Si vacancy near the SiO2/4H-SiC(0001) and (000-1) interfaces, 6.4 Å beneath the SiO2-covered (000-1) C face of 4H-SiC, interface 2, site coordinated to 4 C
functional: HISS
remark: one site in one model; a metastable level in HSE06; the defect moves or rebonds away from this site; a broken-symmetry spin state; the same calculation in HSE06 missed its lab check
transition level above valence band of 4H-SiC (+1/0): 2.42 eV
transition level above valence band of 4H-SiC (0/-1): 2.05 eV